Computed values

When the (V_O + Mg_Al) complex in theta-Al2O3 (charge 0, spin 1/2, on the O site with 3 Al at a mean 1.83 Å and the Al site with 6 O at a mean 1.93 Å, about C1 symmetry, nucleus: O with 3 Al at 1.74 to 1.89 Å, 1.74 Å from the atom with the most spin, the lower in isotropic coupling's size of 2 such) is calculated with DFT-HSE06 (remark: this charge is never the stable one), the isotropic ¹⁷O HFCC is -31.1 MHz, the axial component of the ¹⁷O hyperfine tensor, (A∥ − A_iso)/2 is -6.16 MHz, the ¹⁷O C_Q is 4.05 MHz, the EFG asymmetry (V_xx − V_yy)/V_zz is 0.32, the Voronoi atomic spin population ρ is 0.038 electrons and the PAW-sphere s spin population of the atom is 0.004 electrons.

When an H atom (neighbours Ga at 1.64 Å (which has 4 O), Zn at 1.73 Å (4 O); nearest O at 2.48 and 2.54 Å) at an O vacancy with one H 2.9 Å away (charge 0; as H on metal; the missing O was bonded to 1 Ga and 3 Zn; the metals nearest to the vacant site are Zn at 1.7 Å, Zn at 1.9 Å, Ga at 3.4 Å, Zn at 3.4 Å and Ga at 3.6 Å) in a-Ga-Zn-O (cation ratio Ga:Zn = 1:2) is calculated with DFT-r2SCAN (remark: not checked against measurements; a learned potential made the glass; this form is never the stable one in HSE06), the ¹H isotropic hyperfine coupling constant is 11.8 MHz, the ¹H A-tensor principal value (smallest by absolute value) is 10.0 MHz, the ¹H A-tensor principal value (middle by absolute value) is 10.3 MHz and the ¹H hyperfine interaction along the principal axis of strongest coupling is 15.2 MHz.

We ran DFT-r2SCAN on a Ga atom (bonded to 5 O; 3.71 Å from the defect) at an O vacancy holding one H (charge -1; as H on metal; the missing O was bonded to 3 Ga; nearest metals Ga at 1.7 Å, Ga at 1.7 Å, Ga at 2.0 Å, Ga at 3.3 Å and Ga at 3.3 Å) in amorphous Ga2O3 (remark: such values missed their lab check; a learned potential made the glass; metals trap two of the electrons) and found that its ⁷¹Ga NMR quadrupolar coupling parameter C_Q is 19.8 MHz and its electric-field-gradient (EFG) asymmetry η is 0.70.

We ran DD-PBE0 on HSE06 geometries on Fe on Mg's site in MgO (Fm-3m) (charge 0, spin 2, about C2h symmetry, nucleus: O with 5 Mg at 2.10 to 2.12 Å and 1 Fe at 2.12 Å, 2.12 Å from the atom with the most spin, mean of 2 alike) and found that its isotropic ¹⁷O HFCC is -9.53 MHz, its axial component of the ¹⁷O hyperfine tensor, (A∥ − A_iso)/2 is -1.63 MHz, its ¹⁷O C_Q is -0.74 MHz and its Voronoi atomic spin population ρ is 0.054 electrons.

When gaseous CrOCl (name: chlorooxochromium) is calculated with binary-encounter-Bethe (BEB) theory on G0W0 levels//ωB97X-D3(BJ) (remark: not checked against measurements), the electron-impact ionization rate constant (Maxwellian EEDF, T_e = 2 eV) is 1.6e-16 m³/s, the electron-impact ionization rate constant (Maxwellian EEDF, T_e = 3 eV) is 1.5e-15 m³/s, the electron-impact ionization rate constant (Maxwellian EEDF, T_e = 5 eV) is 1e-14 m³/s and the electron-impact ionization rate constant (Maxwellian EEDF, T_e = 10 eV) is 5.5e-14 m³/s.

We ran dielectric-dependent r2SCAN hybrid on r2SCAN geometries on Sn on Ga's site at the Ga core of the 30° Shockley partial in GaAs (F-43m) (Burgers vector 1/6⟨112⟩, line along ⟨110⟩, glide plane (111), core structure: glide set, with its core atoms paired along the line, one defect per 16.0 Å of line) (remark: the same calculation in r2SCAN missed its lab check in Si; includes the potential of a charged line, which depends on the cell) and found that its dislocation binding energy of the defect with charge +1, positive if attractive is 0.63 eV.

We ran DFT-PBEsol on the band of the bend of CH bonded to two C and Ru (mixed with the C-C stretch of CH2 bonded to two C; the 7th highest in wavenumber of 7 such; 3 modes per cell) at the reacting site after the step Ru(chd)(CO)3 → Ru(chd)(CO)2* + CO (chd = 1,3-cyclohexadiene) on β-Si3N4(0001) with 6.0 NH2 and 6.0 NH per nm² (1.5 nm² cell) (remark: not checked against measurements; the product may have lower forms) and found that its IR band intensity per simulation cell (electric field along the surface normal) is 3.4 km/mol.

We ran r2SCAN+rVV10 on graphene (free-standing) with a divacancy whose 4 rim atoms are N instead of C, plus one Br atom (remark: r2SCAN+rVV10 missed the one such barrier measured; the atom probably desorbs more easily than it passes) and found that its activation barrier for migration from the landing site through the 2D layer is 3.44 eV.

When the (N_C + Ge_C) complex in diamond (C) (charge 0, spin 1/2, about Cs symmetry, nucleus: C with 4 C at 1.53 to 1.54 Å, 3.72 Å from the atom with the most spin, mean of 2 alike) is calculated with r2SCAN on HSE06 geometries (remark: in a test radical the isotropic part was over 25% off the all-electron value), the A_iso(¹³C) is 15.0 MHz and the axial component b of the carbon-13 hyperfine tensor (A∥ = a + 2b) is 1.31 MHz.

When the reaction Ru(tmm)(CO)3* → Ru(tmm)(CO)2* + CO* on Al-terminated RuAl(100) precovered with 5.0 C2H5 per nm² (1.61 nm² cell, tmm: trimethylenemethane) is calculated with harmonic transition-state theory on r2SCAN+rVV10//rev-vdW-DF2 (remark: the same calculation in rev-vdW-DF2 missed its lab check on clean surfaces' barriers; DFT didn't follow the whole path; may be too fast, as any rise to the separated fragments isn't counted), the log10 k_f(200 °C) in s⁻¹ is -11.3, the log10 k_f(300 °C) in s⁻¹ is -7.6, the log10 k_f(400 °C) in s⁻¹ is -5.0 and the log10(s_r) at 300 °C, with s_r the reactive sticking coefficient without blocking by the layer is -21.3.

When the etch step *Ta + *OH + HF(g) + HF(g) → *Ta-F + HF(g) + H2O(g) (HF turning OH into H2O, with a second HF as the proton's relay) on noncrystalline Ta2O5 surface with 4.7 OH per 100 Å² (at a site with one Ta that starts bonded to O at 1.88, O at 1.89, O at 1.90, O at 1.91 and O at 2.05 Å, 1.27 nm² cell) is calculated with RPBE//r2SCAN+rVV10 (remark: not checked against measurements; one patch of a glass that a learned potential made; the surface is metastable, as it has a lower form), the pre-reaction coadsorption energy of the two molecules (negative values indicate binding) is -0.88 eV, the ΔE_rxn with reactants and products at infinite separation is -0.49 eV, the reaction energy ΔE at the most favourable site found (isolated reactants to isolated products) is -0.65 eV, the reaction energy from separated reactants to adsorbed products is -1.12 eV and the energy change on desorption of both gaseous product molecules is 0.63 eV.

We ran DD-PBE0 on r2SCAN+rVV10 geometries on a (101)-oriented TiO2/SnO2 superlattice in the rutile structure (layers alternately 1 and 3 cation planes thick, stress-free, Pc space group) (remark: not checked against measurements) and found that its theoretical band gap is 3.68 eV.